Computed values

harmonic transition-state theory on r²SCAN+rVV10//rev-vdW-DF2 gives SiO* → O* + Si* on Si-terminated PtSi(011) (b < a < c setting) (remark: the same calculation in rev-vdW-DF2 missed its lab check on barriers) a log10 of the rate constant of the forward reaction in s⁻¹ at 200 °C of 0.3, a log10 of the rate constant of the forward reaction in s⁻¹ at 300 °C of 2.6, a log10 of the rate constant of the forward reaction in s⁻¹ at 400 °C of 4.1 and a log₁₀ of the surface reaction probability per collision from the gas phase at 300 °C of 0.0.
B2GP-PLYP-D3(BJ)//ωB97X-D3(BJ) predicts that dissociative electron capture by SI yielding S⁻ + I in the gas phase (remark: not checked against measurements) has a thermodynamic threshold (T = 0 K) of 0.10 eV.
r²SCAN+rVV10 gives a gain peak (mostly the Si-H stretch of SiH2 bonded to two O; the lower in wavenumber of 2 such) in the infrared difference spectrum (after less before, reacting groups only, field normal to the surface, 20 cm-1 line width) of the step O-SiH2I* + H2O → O-SiH2(OH)* + HI (earlier: SiH2I2 binds at O-H and loses I as HI) on hydroxylated α-cristobalite SiO2(101) (single silanols, 4.9 OH/nm²) (cell area 1.6 nm²) (remark: not checked against measurements; the product may have lower forms) an IR intensity increase ΔI per cell, as one line of the same peak height of 27 km/mol.
DFT-PBEsol predicts that Hf0.5Zr0.5O2 in the polar orthorhombic Pca2_1 structure with Ca replacing 3.12% of the cations and O vacancies on 1.56% (compensating) and 3.12% (uncompensated) of the O sites (fully relaxed (zero stress), one Zr16Hf15CaO61 SQS realization, single ferroelectric domain, Voigt axes 1 ∥ long lattice vector and 3 ∥ P counted from fluorite) (remark: not checked against measurements) has a 33 component of the piezoelectric stress tensor e of -1.16 C/m², a 31 component of the piezoelectric stress tensor e of -1.00 C/m², a 32 component of the piezoelectric stress tensor e of -1.28 C/m², a 15 component of the piezoelectric stress tensor e of -0.04 C/m² and a 24 component of the piezoelectric stress tensor e of 0.76 C/m².
PBE0-D3(BJ)//ωB97X-D3(BJ) gives electron ionization of gaseous AlO(OH) with neutral loss of AlO to leave OH⁺ and 2 free electrons (remark: not checked against measurements) a thermodynamic threshold (T = 0 K) of 17.53 eV.
LAK on r²SCAN geometries predicts that a Ga atom (bonded to 4 O at 1.79 to 1.90 Å) in amorphous indium gallium oxide with an atomic In:Ga ratio of 1:5 (quenched sample no. 1, free of defects) (remark: such values missed their lab check; a learned potential made the glass) has a C_Q (e²qQ/h) of ⁷¹Ga of -22.8 MHz.
r²SCAN+rVV10 predicts that the etch step (*Si)SiH2F + HCl(g) → *SiH + SiH2ClF(g) (HCl breaking the last Si-Si back bond) on Si(111) with a full layer of H, one on each top Si atom (1.15 nm² surface cell) has a r(Si-Cl) at the TS, bond formed of 2.58 Å, a r(Si-H) at the TS, bond formed of 1.80 Å, an interatomic Cl-H distance in the activated complex (bond cleaved by the reaction) of 1.73 Å, a Si···Si separation in the transition state, a bond that is broken of 2.62 Å and a lower bound on the imaginary frequency of the transition state of 702 cm^-1.
scalar-relativistic CCSD(T) gives a pair of neutral H and Xe atoms in vacuum (lowest-energy state found, with respect to the isolated atoms) (remark: not checked against measurements) a pair interaction energy at an interatomic distance of 1.2 Å of 7.274 eV, a pair interaction energy at an interatomic distance of 1.3 Å of 5.132 eV, a pair interaction energy at an interatomic distance of 1.4 Å of 3.679 eV, a pair interaction energy at an interatomic distance of 1.5 Å of 2.678 eV, a pair interaction energy at an interatomic distance of 1.6 Å of 1.975 eV and a pair interaction energy at an interatomic distance of 1.8 Å of 1.104 eV.
ωB97M-V//ωB97X-D3(BJ) predicts that gaseous Zr(vinyl)Cl3 (name: trichloro(vinyl)zirconium) has a weight of C-centered 2p orbitals in the vertical-ionization hole orbital of 52 %, a weight of Zr-centered 4d orbitals in the vertical-ionization hole orbital of 14 %, a weight of Cl-centered 3p orbitals in the vertical-ionization hole orbital of 13 %, a weight of H-centered 1s orbitals in the vertical-ionization hole orbital of 11 %, a weight of C-centered 2s orbitals in the vertical-ionization hole orbital of 4 % and an rms radius of the hole orbital for vertical ionization of 1.8 Å.
DFT (r2SCAN) predicts that interstitial boron diffusion in titanium(III) nitride (TiN) (path: the lowest for long-range travel) (remark: a rival form or path lies close; not checked against measurements) has a migration volume ΔV_m = ∂E_m/∂P of 1.9 Å3, a dE_m/dε for in-plane biaxial strain, (001) plane (ε > 0 in tension, min. over orientations) of -147 meV/%, a dE_m/dε for in-plane biaxial strain, (001) plane (ε > 0 in tension, max. over orientations) of -9 meV/%, a minimum strain derivative of the migration barrier over orientations, uniaxial stress along [100] (tensile strain positive) of -60 meV/% and a largest (most positive) strain coefficient of the migration energy among orientations, under uniaxial tension along [100] of 53 meV/%.
HSE06 ΔSCF on r²SCAN+rVV10 geometries gives a Cl atom (bonded to Cl, and to O of the surface) of intact adsorbed Cl2 on pristine am-InGaZnO4 surface (adsorbate coverage of 0.86 per nm²) (remark: not checked against measurements; one small patch, and a learned potential made the glass; partly dissociated, with a bond stretched by over 18%; at best metastable, as a reacted form is lower; less sure, as electrons probably drifted into a level that the hole pulls down) a Cl 2p3/2 core-level shift (CLS) from Cl bonded to Cl in the free Cl2 molecule of -1.30 eV.
hybrid DFT (HSE06) gives a substitutional calcium impurity at the titanium site in anatase titanium(IV) oxide (remark: the host's gap is unsure) a charge-state transition level (+2/0) referenced to the VBM of 1.12 eV, a charge-state transition level (+2/0) under the CBM of 2.56 eV, a charge-state transition level (0/−2) referenced to the VBM of 1.15 eV and a charge-state transition level (0/−2) under the CBM of 2.53 eV.
ωB97M-V//ωB97X-D3(BJ) predicts that gaseous Fe(C6H6) (name: (benzene)iron) (remark: spin-contaminated; a structure keeps a stray imaginary mode) has an E(cation//cation) − E(cation//neutral) of -0.50 eV.
rev-vdW-DF2 predicts that Mo(CH2CHCH2)(CO)(ads) on Mo(110) (remark: this method missed its lab check) has a formation energy w.r.t. Mo(s) + CH4(g) + H2O(g) + H2(g) of 2.56 eV.
transition-state theory on r²SCAN+rVV10 gives the reaction O-HfCl3* + H2O → O-HfCl2(OH)* + HCl (co-reactant's ligand exchange; following O-H* + HfCl4 → O-HfCl3* + HCl; the grafted Hf is bonded to two O and one OH of the surface) on amorphous Ta2O5 with 4.7 OH per nm² (1.27 nm² cell) (remark: this method missed its lab check on barriers; a lower path may exist; one patch of a glass that a learned potential made; other bonds change too; the barrier may be largely the molecule's release from another site; the products lie above the transition state) a common logarithm of the barrier-crossing frequency per free site, in s⁻¹, from the gas at 1 Torr and 200 °C of 2.7, a common logarithm of the barrier-crossing frequency per free site, in s⁻¹, from the gas at 1 Torr and 300 °C of 2.7, a common logarithm of the barrier-crossing frequency per free site, in s⁻¹, from the gas at 1 Torr and 400 °C of 2.6, a log10(k/s⁻¹) from the adsorbed state at 100 °C of 1.6, a log10(k/s⁻¹) from the adsorbed state at 200 °C of 4.0 and a log10(k/s⁻¹) from the adsorbed state at 300 °C of 5.5.
r²SCAN on HSE06 geometries gives a substitutional carbon impurity at the silicon site complexed with a nitrogen-site vacancy in β-trisilicon tetranitride (P6_3/m, hexagonal) (charge -2, spin 1/2, on the N site with 3 Si at a mean 1.74 Å, about C1 symmetry, nucleus: Si with 4 N at 1.72 to 1.73 Å, 2.59 Å from the atom with the most spin) a Voronoi atomic spin population ρ of 0.021 electrons.
ωB97M(2)//PBE0-D3(BJ) predicts that the gas-phase reaction Mg(iPr)Cl → MgCl + iPr (remark: not checked against measurements) has a bond dissociation enthalpy at 298 K of 209.3 kJ mol⁻¹.
LAK on r²SCAN geometries gives a Ga atom (bonded to 5 O; to 4 O without the defect; 4.00 Å from the defect) at an O vacancy (charge +2; the missing O was bonded to 1 In and 3 Zn; nearest metals In at 1.6 Å, Zn at 2.5 Å, Zn at 2.5 Å, Zn at 2.7 Å and Ga at 3.0 Å) in a-InGaZnO (In:Ga:Zn = 1:1:4) (remark: such values missed their lab check; a learned potential made the glass) a C_Q (e²qQ/h) of ⁷¹Ga of 13.6 MHz.
DFT (r2SCAN) gives substitutional Ir on the Ti site in amorphous TiB2 (site-averaged) (remark: a learned potential made the glass) a Bader charge of Ir of -0.60 e, a Bader volume of Ir of 17.6 Å3, an on-site magnetic moment of Ir of 0.0 μ_B and a minimum interatomic distance to Ir of 2.18 Å.
r²SCAN+rVV10 gives a full inhibitor layer of 2,2,6,6-tetramethyl-3,5-heptanedione (enol) (bound by Hthd + OH* → C11H19O2* + H2O) on OH-terminated amorphous Al2O3 (7.2 OH nm⁻²) (1.11 nm² supercell, coverage of 1.8 molecules/nm²) (remark: one patch of a glass that a learned potential made; the slab has a lower form) a HOMO level of the slab relative to vacuum of -5.41 eV and an E_CBM − E_vac of the slab of -1.86 eV.
r²SCAN+rVV10 predicts that the reaction Si-O + H2O → Si-OH + H-O of one molecule with one Si-O bond in P-doped silica glass (PSG, atomic P/Si = 1/8, Si32P4O74 supercell) (one typical bond, r = 1.62 Å, θ(Si–O–Si) = 137°, nearest neighbors of attacked Si: 4 O, of leaving O: 2 Si) (remark: barely checked against measurements; the glass is a bond-switching model; probably about 0.2 eV too low, to judge by coupled cluster on molecules) has a reaction barrier measured from the molecule's most stable state beside the bond of 1.85 eV.
DFT (r2SCAN) gives the 180° domain wall on the (10-10) plane in wurtzite GaN (zigzag IDB*, -3% biaxial strain in the c-plane) (remark: not checked against measurements) a wall energy of 379.5 mJ/m², a ΔE‡ for a one-step displacement of the whole domain wall, per wall area of 711.3 mJ/m² and a ΔP between the adjacent domains of 292.7 μC/cm2.
PBE0-D3(BJ)//ωB97X-D3(BJ) predicts that the gas-phase ion-pair formation e⁻ + BMe2(OiPr) → BMe2⁺ + OiPr⁻ + e⁻ (remark: not checked against measurements) has a thermodynamic threshold (T = 0 K) of 10.11 eV.
r²SCAN-D4//ωB97X-D3(BJ) gives the gas-phase dissociative electron attachment e⁻ + Hf(SMe)4 → Hf(SMe)3 + SMe⁻ (remark: not checked against measurements) a thermodynamic threshold (T = 0 K) of 2.19 eV.